otherwise clean Si(001)-2×1, band of the Si-Si stretch of Si bonded to two Si (mixed with the motion of the slab's own bonds; one mode per cell) at the reacting site after the step SiH2* → Si* + H2(g) (bridging the two atoms of one dimer (Si and Si)), 2.4 nm² cell | rev-vdW-DF2 (remark: not checked against measurements; the product may have lower forms) | infrared intensity per cell for polarization perpendicular to the surface 0.4 km/mol
amorphous SiO$_{2}$ with 4.1 OH/nm², band of the O-H stretch of hydrogen-bonded OH bonded to Si (the 2nd highest in wavenumber of 3 such; one mode per cell) at the reacting site before the step O-H* + O-Hf(C5H5)(NMe2)2* → (O)2Hf(C5H5)(NMe2)* + HNMe2 (earlier: HfCp(NMe2)3 binds at O-H and loses NMe2 as HNMe2), in-plane cell area of 1.5 nm² | r²SCAN+rVV10 (remark: not checked against measurements; one small patch, and a learned potential made the glass) | infrared intensity per cell for polarization perpendicular to the surface 2.6 km/mol